First-principles data

Task: estimate the BEEF-vdW result for a 2D sheet of NbMo$_{2}$SSe$_{5}$ (Cm) (2-layer slab).
Answer: calculated band gap 0.00 eV

Q: What does HSE06 hybrid DFT give for Ti$_{6}$Ta$_{2}$Mo (P-3) (remark: doubtful: it includes the strain energy of another functional's geometry)?
A: The formation energy is 0.02 eV per atom.

Q: What does HSE06 hybrid DFT give for the CoPt$_{2}$ (100) surface (I4/mmm) (6.7 Å thick film) (remark: doubtful: it includes the strain energy of another functional's geometry)?
A: The surface energy is 1.98 J/m².

Q: What does r2SCAN+rVV10 give for Ni$_{\mathrm{Co}}^{0}$ (site 1 of 2) in Co$_{3}$Ni$_{4}$Cu (P2/m) (supercell size: 32 atoms)?
A: The density of states within about 0.4 eV of the Fermi level is 0.973 states/eV per atom, the spin polarisation near the Fermi level is -74.55 %, the net spin moment of the cell is 32.55 μB and the largest spin moment on one atom is 1.995 μB.

Q: What does GGA-PBEsol give for a (10-11)-oriented surface of potassium trifluorostannate(II) (KSnF$_{3}$) (R-3) (21.4 Å thick film)?
A: The calculated smallest direct gap is 3.592 eV.

Task: estimate the r2SCAN meta-GGA result for In$_{6}$GaPAs$_{6}$ (Imm2).
Answer: lattice constant a 4.250 Å, lattice constant b 4.250 Å and lattice constant c 42.22 Å

Task: estimate the PBEsol+DMFT result for ScIr$_{2}$Co (C2/m).
Answer: largest lasting moment of a d shell in the paramagnet 0.745 μB, largest instantaneous moment of a d shell 1.624 μB and mass enhancement of the quasiparticles 1.576

Q: What does PBEsol+D3(BJ) give for a 2D sheet of Ga$_{4}$SeS$_{3}$ (C2/m) (2-layer slab)?
A: The ionization energy is 5.80 eV.